Computed values

Formula & Case & Method & Remark & Result \\
\hline
a-SiO₂ slab with 4.1 surface OH per nm² & reaction Ru(PhEt)(Et-chd) → Ru(PhEt)* + Et-chd (Ru(PhEt)(Et-chd) = (1-ethyl-1,4-cyclohexadiene)(ethylbenzene)ruthenium) at a full inhibitor layer of butylphosphonic acid (bound by BuPO3H2 + OH* → PC4H10O3* + H2O; 3.4 per nm²), less one molecule per cell,, 1.45 nm² cell, gas at 10 Pa & transition-state theory on optB88-vdW//r2SCAN+rVV10 & not checked against measurements; from a constrained structure, not a true saddle; one patch of a glass that a learned potential made; the constraint may raise the top; the separated products may be too high; the slab has a lower form; the true top may be higher; with estimated vibrations & log₁₀ of the net reaction rate per surface site (s⁻¹) at 150 °C, side reactions ignored -24.4; log₁₀ of the net reaction rate per surface site (s⁻¹) at 250 °C, side reactions ignored -19.4; log₁₀ of the net reaction rate per surface site (s⁻¹) at 350 °C, side reactions ignored -16.6 \\
(013) twin in MnP-type NiSi & - & RPBE & not checked against measurements & specific grain boundary energy 0.392 J m⁻² \\
a free-standing (001) film of 6 cation layers cut from polar orthorhombic (Pca21) Hf0.5Zr0.5O2 & polar axis c, Hf and Zr in alternate planes, with 1 NH3 taken up on each face per 26 Å² cell, faces named by its polarization as cut & PBEsol on r2SCAN+rVV10 geometries & not checked against measurements & polymorph energy of the bulk from which the slab was cut, measured from the monoclinic (P21/c) bulk 55.8 meV per cation \\
clean (0001)-oriented α-Al₂O₃ slab & ligand transfer O* + NbF5 → O-NbF4* + F*, which hands F to a top Al atom (originally bonded to 3 O), 1.37 nm² cell & rev-vdW-DF2//r2SCAN+rVV10 & not checked against measurements & pre-reaction adsorption energy, negative for a bound state -3.99 eV; reaction energy referenced to the separated reactants -4.08 eV \\